DFT results

Zr5Mg2O12 in P-1, (2-10) surface plane
functional: DFT (r2SCAN)
surface energy γ: 1.17 J/m^2

NaGeBO3 in P63
functional: hybrid DFT (HSE06)
calculated direct band gap: 4.90 eV
bandgap calculated with spin–orbit coupling (SOC): 4.83 eV
ρ: 2.41 g cm⁻³
energy relative to competing phases: 59 meV per atom

FeMoO4 in P-1, double counting: following, bands: pbesol, kelvin: 600, wavelength: 633
functional: PBEsol+DMFT at 600 K with no U on the anions, paramagnetic, at long wavelengths
long-wavelength refractive index from DMFT: 2.67

Be2ZnMgS4 in I-4
functional: hybrid DFT (HSE06)
calculated energy band gap: 4.14 eV

MgPtF6 in R-3
functional: DFT (r2SCAN)
bulk modulus K: 37 GPa

BeLiSb in P63mc
functional: r2SCAN+rVV10
volume: 16.8 Å³/atom

Nd3AlSe6 in Cmc21
functional: HSEsol
remark: 4f levels left out
calculated energy band gap: 2.35 eV

MgBiSbO6 in P42nm
functional: DFT (r2SCAN)
formation enthalpy: -1.67 eV/atom